Ruddlesden-Popper Sr3Fe2O6, point defect Cd_Fe, 1 out of 8 by vdW-DF2 (remark: not the ground state) -> density of states within about 0.4 eV of the Fermi level 0.447 states/eV per atom, net spin moment of the cell 29.66 μB, largest spin moment on one atom 3.392 μB
CoAg4Al3 [R3m], neutral Co vacancy, 32-atom cell by PBEsol -> density of states within about 0.4 eV of the Fermi level 0.415 states/eV per atom, spin polarisation near the Fermi level -5.01 %, net spin moment of the cell 1.121 μB, largest spin moment on one atom 0.337 μB
Cu11Sb3 [Pm], point defect Co_Cu (site 6 of 6), 1 out of 22 by PBEsol -> density of states within about 0.4 eV of the Fermi level 0.345 states/eV per atom, spin polarisation near the Fermi level -4.79 %, largest spin moment on one atom 0.214 μB
Ti2Si3 [Fmmm], point defect Sc_Ti (11-fold site), 1 out of 12 by LDA -> density of states within about 0.4 eV of the Fermi level 0.374 states/eV per atom
RuCo2Ni2Si10 [I4/mmm] by HSE06 -> density of states within about 0.4 eV of the Fermi level 0.233 states/eV per atom, shear modulus (Hill average) 68.21 GPa, Young's modulus (Hill average) 182.8 GPa, elastic constant C11 284.5 GPa, elastic constant C12 109.9 GPa, elastic constant C13 167.3 GPa
PuGe3 [Pm-3m], Si substituting for Ge, 8.33% Si by HSE06 (remark: not the ground state; doubtful: the cells may be in different spin or electronic states, so their differences needn't come from the stated change) -> density of states within about 0.4 eV of the Fermi level 0.467 states/eV per atom, spin polarisation near the Fermi level 12.58 %, net spin moment of the cell 20.82 μB, largest spin moment on one atom 4.836 μB
La2PdZn [P21/m], Ga substituting for Zn, 1 in 8 by PBEsol -> density of states within about 0.4 eV of the Fermi level 0.993 states/eV per atom
HfMoPt4Si6 [Pm], point defect Vac_Si⁰ (next to 2 Hf, 4 Pt and 2 Si), calculated in a cell of 24 atoms by r2SCAN -> density of states within about 0.4 eV of the Fermi level 0.276 states/eV per atom